A substitutional Ga impurity at the Hf site adjacent to a substitutional Ga impurity at the Hf site in ordered Hf₀.₅Zr₀.₅O₂ (Pc) (polar orthorhombic phase, Hf and Zr in alternate (001) planes, charge -1, spin 1/2, about C1 symmetry, nucleus: O with 1 Hf at 2.04 Å, 1 Ga at 2.16 Å, 1 Zr at 2.16 Å and 1 O at 2.27 Å, 2.27 Å from the atom with the most spin) was studied in HSE (remark: this charge is never the stable one), where its isotropic hyperfine interaction with the oxygen-17 nucleus equals -65.7 MHz, its A_dip(¹⁷O) (A∥ = A_iso + 2A_dip) equals -42.8 MHz, its ¹⁷O NQCC equals -3.38 MHz, its quadrupolar asymmetry parameter ηQ equals 0.34, its Voronoi spin population of the atom equals 0.257 electrons and its local s-channel spin population (PAW-sphere projection) equals 0.010 electrons.
Within DD-PBE0 on HSE06 geometries, a substitutional Zr impurity at the Al site adjacent to a substitutional Ge impurity at the Al site in w-AlN (charge -1, spin 1/2, about Cs symmetry, nucleus: Al with 4 N at 1.87 to 1.90 Å, 3.01 Å from the atom with the most spin, mean of 2 alike) (remark: the isotropic part lacks core polarization) is found to have a ²⁷Al Fermi contact coupling A_iso of 7.07 MHz and a ²⁷Al dipolar hyperfine coupling b (A∥ = a_iso + 2b) of 0.91 MHz.
An added Cl atom (bonded to 5 Ti at 2.45 to 2.50 Å; in the electrode's outer plane) at Cl on N's site (in the electrode's outer plane) in a stack of TiN(001)/m-ZrO₂(010)/TiN(001) stack with 5.5 extra O atoms per nm² was studied in LAK ΔSCF on r²SCAN geometries (remark: atoms' shifts narrowly missed their lab check; one small model of the interface; the oxide's binding energies are probably too high), where its Cl 2p3/2 BE (vs. EF, calibrated to one measured line) equals 200.46 eV.
Within r²SCAN+rVV10, a loss peak (mostly the O-H stretch of OH bonded to Hf) in the infrared difference spectrum (after less before, reacting groups only, field normal to the surface, 20 cm-1 line width) of the step O-H* + GaEt3 → O-GaEt2* + C2H6 on hydroxylated (1̄11) surface of monoclinic HfO₂ with 2.3 terminal OH/nm² and 2.3 bridging OH/nm² (1.3 nm² cell) (remark: such values missed their lab check in r2SCAN+rVV10; the product may have lower forms) is found to have a ν̃_harm of 3809 1/cm.
A substitutional Y impurity at the Hf site adjacent to a Si-on-Hf antisite defect in zircon-type HfSiO₄ (charge 0, spin 1/2, about Cs symmetry, nucleus: Y with 8 O at 2.20 to 2.50 Å, part of the defect, 2.5 Å from the atom with the most spin) was studied in HSE (remark: a lower, rearranged state exists), where its Voronoi spin population of the atom equals -0.005 electrons, its local s-channel spin population (PAW-sphere projection) equals -0.001 electrons, its spin-up minus spin-down p occupation in the atom's PAW sphere equals -0.003 electrons and its d contribution to the site's PAW-sphere spin magnetisation equals -0.005 electrons.
CH₃CHCH adsorbed on the Al-terminated Ni₂Al₃(101̄1) surface was studied in RPBE//rev-vdW-DF2 (remark: the same calculation in rev-vdW-DF2 missed its lab check), where its ΔE_form (ref. CH₄(g) and H₂(g)) equals 3.03 eV.
The etch step (*Ge)2(*GeH)GeH + Br(g) → (*Ge)2(*GeH)Ge• + HBr(g) (Br• taking H) on dimerized Ge(100)-(2×1) with one terminal Ge-H bond per dimer atom (1.28 nm² cell) was studied in HSE06-D3(BJ)//r²SCAN+rVV10 with a CCSD(T) cluster correction (remark: not checked against measurements; the path is probably at a poor site; without the halogen atom's spin-orbit coupling), where its ΣE(isolated products) − ΣE(isolated reactants) equals -0.69 eV and its relative energy of the adsorbed product state (separated reactants = 0) equals -0.92 eV.
Within DD-PBE0 on HSE06 geometries, the N vacancy adjacent to a substitutional Mn impurity at the Ga site in wurtzite GaN (P6₃mc) (charge -1, spin 2, about C1 symmetry, nucleus: Ga with 3 N at 1.95 to 1.98 Å, 2.83 Å from the atom with the most spin) (remark: may be spin-contaminated) is found to have a CQ(⁶⁹Ga) of 19.8 MHz and a Voronoi spin population of the atom of -0.039 electrons.
Within B3LYP-D4/C-PCM, hydrolytic cleavage of the silicon–carbon bond of the low-k organosilicate model compound Si(OH)₃-CH₃ by H₃O⁺ in aqueous acid (4 further explicit waters, etchant at 1 mol/L, dissociative path) (remark: this method missed its lab check; a structure keeps a stray imaginary mode; probably too high, as the hydronium must stay beside the bond) is found to have an increase in Gibbs energy at 25 °C across the pair of points setting the barrier in ωB97M-V of 162.9 kJ/mol.
Within r²SCAN+rVV10, the etch step (*Ge)(*Si)GeF2 + HF(g) → (*Si)GeF3 + *GeH (HF breaking the Ge-Ge back bond; once the site has reacted with 1 F2) on (100) surface of Si₀.₅Ge₀.₅ in the 2×1 reconstruction with one F at each end of every dimer (at the Ge that starts bonded to F at 1.72, F at 1.78, Si at 2.40 and Ge at 2.43 Å, whose 2.43 Å bond breaks, 1.22 nm² cell) (remark: one random arrangement of the alloy) is found to have a zero-point contribution to the activation barrier measured from the adsorbed reactant of -0.14 eV, a ZPE correction to ETS (referenced to the separated reactants) of -0.07 eV, a ZPE correction to the reactant adsorption energy of 0.07 eV and a zero-point energy difference, product minus isolated reactants of 0.02 eV.
The O atom (of those within 4 Å) whose 1s level changes most at an O vacancy (charge 0) in amorphous In-Ga-Zn-O (In:Ga:Zn = 5:1:3) was studied in r²SCAN (remark: such values missed their lab check; a learned potential made the glass; some sites may ionize in a larger cell; some sites aren't minima in HSE06), where its mean magnitude of the ¹⁷O quadrupolar coupling constant C_Q over 21 sites equals 4.14 MHz, its minimum magnitude of the ¹⁷O quadrupolar coupling constant C_Q over 21 sites equals 1.86 MHz, its highest absolute value of C_Q(¹⁷O) across 21 sites equals 6.33 MHz, its ¹⁷O C_Q magnitude std. dev. (1σ, 21 sites) equals 1.21 MHz, its mean magnitude of the ¹⁷O quadrupolar coupling constant C_Q over the 6 sites coordinated by 2 In and 1 Ga equals 4.88 MHz and its mean magnitude of the ¹⁷O quadrupolar coupling constant C_Q over the 5 sites coordinated by 3 In and 1 Zn equals 3.57 MHz.
Within PBEsol ΔSCF on r²SCAN+rVV10 geometries, a C atom (in C7H11HfO2; bonded to 3 H and C) of the adsorbed product of the step O-Hf(MeCp)2(OMe)* + H2O → O-Hf(MeCp)(OH)(OMe)* + MeCpH (earlier: Hf(MeCp)2Me(OMe) binds at O-H and loses Me as CH4) on SiO₂(101) (α-cristobalite, single SiOH: 4.9 nm⁻²) (coverage 0.61 per nm²) (remark: not checked against measurements; the product may have lower forms) is found to have a core-level C 1s binding-energy shift (relative to C bonded to 3 H and C in gaseous Hf(MeCp)2Me(OMe)) of 0.10 eV.
Within r²SCAN+rVV10, aniline adsorbed on bare Au(111) (coverage 0.86 per nm², intact) (remark: the real surface's reconstruction is left out) is found to have a shortest N(adsorbate)-Au(surface) bond length of 2.60 Å.
Ga substituting for one Si atom at a depth of 5.0 Å in Ni/Si-terminated NiSi(010) (axes b < a < c) was studied in RPBE on rescaled rev-vdW-DF2 geometries (remark: the same calculation in rev-vdW-DF2 missed its lab check on pure metals), where its ΔE for host + GaH₃(g) → host with Ga in place of one Si + 3/2 H₂(g) + Si(s) equals -0.85 eV.
An O atom (bonded to 1 Ga and 3 Zn at 1.87 to 2.05 Å) in amorphous In-Ga-Zn-O (In:Ga:Zn = 1:3:6) (defect-free, quenched sample 8) was studied in LAK on r²SCAN geometries (remark: such values missed their lab check; a learned potential made the glass), where its ¹⁷O quadrupolar coupling constant C_Q equals 2.28 MHz.
diffusion of the pair of substitutional S and a vacancy on Si sites along the Σ5 (210)[001] symmetric tilt grain boundary in fluorite NiSi2 was studied in GGA-PBEsol (remark: not checked against measurements), where its energy of the defect at the boundary minus that of the same defect in bulk NiSi₂ equals -0.88 eV.
Within RPBE//r²SCAN+rVV10, the reaction Cd* + 2 F* + HCOOH(g) → Cd vacancy + CdF(HCOO)(g) + HF(g) at a top Cd atom (originally bonded to 7 F) on (111)-oriented CdF₂ surface (1.50 nm² cell) (remark: r2SCAN+rVV10 missed its lab check on which materials etch) is found to have an overall reaction energy per removed atom of 2.22 eV.
Within r²SCAN, Cdᵢ migration in HfC (Fm3̄m) (remark: not checked against measurements) is found to have a migration energy for three-dimensional diffusion of 2.63 eV, a transition-state solution energy of Cd, highest saddle, vs. elemental bulk Cd of 12.12 eV, an energy cost of the true interstitial over the most stable form, where it replaces a host atom on its site of 1.28 eV and an interstitial migration energy Em along a path that never takes a substitutional site of 1.35 eV.
the gas-phase dissociative electron attachment e⁻ + CoCp(CO)(SMe2) → Co(CO)(SMe2) + Cp⁻ was studied in B2GP-PLYP-D3(BJ)//ωB97X-D3(BJ) (remark: not checked against measurements; the double hybrid and the other functionals disagree; a ground state's spin is unsure; spin-contaminated; an electronic state is unsure), where its 0 K thermochemical threshold energy equals 2.87 eV.
Within r²SCAN+rVV10, the polar Pca2₁ phase of HfO₂ with 3.12 cat.% Al and 3.12 cat.% P (stress-free, one quasi-random Hf30AlPO64 cell, uniform polarization reversal with the polar and spacer layers swapping roles) (remark: a more distorted form of the stress-free polar phase is lower) is found to have an average anion displacement relative to the cations of 0.476 Å and a Z* of an anion averaged over its travel of -1.93 e.
the reaction Al(CH3)3* → Al(CH3)2* + CH3* on Mo(321) precovered with 5.4 Al per nm² (1.11 nm² cell) was studied in harmonic transition-state theory on r²SCAN+rVV10//rev-vdW-DF2 (remark: the same calculation in rev-vdW-DF2 missed its lab check on clean surfaces' barriers; an adsorbed state may be short-lived; it may split as it lands; the barrier may be too low, as DFT didn't follow the whole path; may be too fast, as any rise to the separated fragments isn't counted), where its log₁₀ of the forward rate constant kf (s⁻¹) at 200 °C equals 12.5, its log₁₀ of the forward rate constant kf (s⁻¹) at 300 °C equals 12.5 and its log₁₀ of the forward rate constant kf (s⁻¹) at 400 °C equals 12.5.
the gas-phase dissociative ionization e⁻ + TaCl3(NMe2) → TaCl2(NMe2) + Cl⁺ + 2 e⁻ was studied in CCSD(T)//ωB97X-D3(BJ) (remark: not checked against measurements; a ground state's spin is unsure), where its 0 K thermochemical threshold energy equals 17.42 eV.
Within TASK, an As dangling bond (backed by two Ga and one Al) with added F near the interface of Al2O3 on As-terminated GaAs(001) (1.0 Å into the GaAs from interface 2, the lower As-terminated (001) face of GaAs against Al2O3) (remark: one site in one model; shallow levels aren't counted; a lower structure may be missing; the passivant doesn't stay bonded at the defect; includes a wider rearrangement of the stack; the defect moves or rebonds away from this site) is found to have a stable defect charge at EF − EV = 0, with EV that of GaAs of -1 e and a stable defect charge state at EF = EC of GaAs of -2 e.
Within r²SCAN ΔSCF, an O atom (neighbours Ga at 1.81 Å (which has 4 O), Zn at 1.91 Å (4 O), Zn at 1.96 Å (4 O); 2.28 Å from the defect) at an O vacancy (charge +2; the missing O was bonded to 2 Ga and 1 Zn; nearest metals Ga at 2.0 Å, Ga at 2.1 Å, Zn at 2.1 Å, Ga at 2.2 Å and Ga at 3.2 Å) in amorphous gallium zinc oxide with an atomic Ga:Zn ratio of 1:1 (remark: not checked against measurements; a learned potential made the glass; includes a lasting rearrangement of the glass; without the cell's charged background, about 0.2 eV higher per unit of positive charge) is found to have an O 1s core-level shift (CLS) from the mean O binding energy in the pristine film of -0.33 eV.